Simulation summary

crystal  system  theory  remark  E(0/-1) − E_V, with E_V of amorphous In3GaZn2O8 [eV]  E_CBM(a-In3GaZn2O8) − ε(0/-1) [eV]  E(0/-1) − E_V, with E_V of amorphous Al2O3 [eV]  E_CBM(a-Al2O3) − ε(0/-1) [eV]
near-interfacial O_i defect in an a-Al2O3/a-In3GaZn2O8 stack  site 2.8 Å into a-In3GaZn2O8 as measured from interface 1, bonding partners 1 In + 1 O + 1 Zn and 1 Al + 2 In + 1 Zn in charge states +2 and -2, respectively  HSE06  one site in one model; one charge is only metastable; the glass itself may hold the carrier; not converged with the cell's size; its depth differs with its charge; this method missed its lab check  2.48  -0.21  2.32  3.12